Calculated properties

[PBE0] trigonal ScGe2SbTe5 (P3m1): computed largest energy gap near the Fermi level = 1.287 eV, computed energy gap between occupied and unoccupied states = 1.287 eV